First-principles data

L12 TiPd3, tungsten-on-titanium substitution (WTi), 1 out of 8
functional: r2SCAN+rVV10
DOS near EF (about ±0.4 eV): 0.965 states/eV per atom

TiNb2Mo3 (P4/mmm, No. 123), hafnium-on-niobium substitution (HfNb), 1 out of 8
functional: HSE
DOS near EF (about ±0.4 eV): 0.966 states/eV per atom

Y2AgZn4Al3 (P-4m2, No. 115), neutral zinc monovacancy (VZn) (site 3 of 3), 30-site supercell
functional: MS-B86bl
DOS near EF (about ±0.4 eV): 0.451 states/eV per atom

Ti8MoWRh6 (I4/mmm, No. 139)
functional: GGA-PBEsol
DOS near EF (about ±0.4 eV): 0.924 states/eV per atom
mixing energy relative to Ti4MoRh3 and Ti4WRh3 in the P4/mmm structure: 0.943 meV atom⁻¹

ScZrPd6 (P4/mmm, No. 123), hafnium-on-zirconium substitution (HfZr), 1 out of 4
functional: r²SCAN
remark: doubtful
DOS near EF (about ±0.4 eV): 0.304 states/eV per atom

Sr2Au3AgAl4 (C222, No. 21), cadmium-on-aluminum substitution (CdAl) (site 3 of 3), 1 out of 12
functional: r²SCAN
DOS near EF (about ±0.4 eV): 0.447 states/eV per atom

Sn3GeSi2 (Cm), neutral Ge-on-Sn antisite (next to 1 Ge and 3 Sn), 36-atom cell
functional: AM05
DOS near EF (about ±0.4 eV): 0.082 states/eV per atom

Zr4Ir4FeCoNi2Al4 (I-42m, No. 121)
functional: r²SCAN
DOS near EF (about ±0.4 eV): 0.450 states/eV per atom
spin polarization near the Fermi level: 21.20 %
largest local spin magnetic moment μ_spin: 1.419 Bohr magnetons